Simulation summary

Task: estimate the G0W0 from r2SCAN + r2SCAN relaxation energies result for interstitial Au in rutile GeO2 (P42/mnm) (remark: a lower state may be missing; spin-orbit coupling matters here, and is left out; less sure for a partly filled d or f shell; the host's gap may be too narrow; not converged with the cell's size; not checked against measurements).
Answer: transition level above valence band (+2/+1) 1.96 eV

Task: estimate the RPBE on r2SCAN geometries result for Pd migration by the vacancy mechanism in Nb2N (P-31m) (on Nb's site, paired with a vacancy of Nb, rich limits set by the pure elements or spontaneous vacancies, ignoring other compounds) (remark: the same calculation in r2SCAN missed its lab check; diffusion in real samples may be far faster).
Answer: activation energy of diffusion with equilibrium vacancies (Nb-rich) 5.39 eV and activation energy of diffusion with equilibrium vacancies (N-rich) 4.17 eV